First-principles data

Calculations on As_Si (5-fold site) in orthorhombic Ca2Pt4GaSi3 (C222) (substituted fraction x = 1/9) with rev-vdW-DF2 yield a near-Fermi-level density of states (DOS, window half-width ≈ 0.4 eV) of 0.412 states/eV per atom.

With vdW-DF3-opt1, we obtain for Al_Co in rhombohedral La2Co2Si (R-3m) (substituted fraction x = 1/14) a near-Fermi-level density of states (DOS, window half-width ≈ 0.4 eV) of 1.026 states/eV per atom.

Calculations on Zn_Ga (14-fold site) in cubic ScRuGa3 (Pm-3m) (substituted fraction x = 1/18) with MS-PBEl yield a near-Fermi-level density of states (DOS, window half-width ≈ 0.4 eV) of 0.358 states/eV per atom.

Calculations on Sn_Ga in MAX-phase Ta2GaC (substituted fraction x = 1/8) with HSE06 yield a near-Fermi-level density of states (DOS, window half-width ≈ 0.4 eV) of 0.297 states/eV per atom.

With PBEsol, we obtain for Mg_V in B2 VRu (substituted fraction x = 1/16) (remark: doubtful) a near-Fermi-level density of states (DOS, window half-width ≈ 0.4 eV) of 1.365 states/eV per atom.

Calculations on orthorhombic ZnSnCSe (I2_12_12_1) with PBEsol yield a near-Fermi-level density of states (DOS, window half-width ≈ 0.4 eV) of 0.063 states/eV per atom.

Calculations on tetragonal Ca2PtPd3Ga4 (P-4m2) with HISS yield a near-Fermi-level density of states (DOS, window half-width ≈ 0.4 eV) of 0.370 states/eV per atom.

Calculations on Sn_Te in 1T-niobium(IV) telluride (12.5% Sn substitution) with LDA yield a near-Fermi-level density of states (DOS, window half-width ≈ 0.4 eV) of 0.657 states/eV per atom.

Calculations on rhombohedral Hf6NO (R-3) with SOGGA11 yield a near-Fermi-level density of states (DOS, window half-width ≈ 0.4 eV) of 0.525 states/eV per atom.

Calculations on the (010) surface of orthorhombic RuSb (Pnma) (d_slab = 5.7 Å) with HSE06 yield a near-Fermi-level density of states (DOS, window half-width ≈ 0.4 eV) of 0.634 states/eV per atom.

Calculations on Bi_Zr (site 2 of 2) in rhombohedral Zr3CrSe6 (R-3) (substituted fraction x = 1/9) with r2SCAN+rVV10 yield a near-Fermi-level density of states (DOS, window half-width ≈ 0.4 eV) of 0.407 states/eV per atom, a spin polarization around the Fermi energy of 16.13 %, a total spin magnetic moment of the cell of 13.41 μ_B and a maximum atom-resolved spin moment of 3.894 μ_B.

Calculations on V substituting for Ta (site 2 of 3) in Ta5Nb2C7 (R-3m) (20% V) with HSEsol yield a near-Fermi-level density of states (DOS, window half-width ≈ 0.4 eV) of 0.285 states/eV per atom.